Calculated properties

WSe3 [Imma] by HISS => computed band gap 0.00 eV
Ti4TaWAl6 [C2/m] by r2SCAN+D3(BJ)-ATM => density of states within about 0.4 eV of the Fermi level 0.616 states/eV per atom